DFT results

rev-vdW-DF2 predicts that monoclinic CrNiAs2Se6 (space group C2) (under an applied pressure of 8 GPa) has a magnetization M of 0.20 Bohr magnetons per atom.
PBE+U predicts that LiNiTaO4 (space group C2) has a magnetization M of 0.14 Bohr magnetons per atom.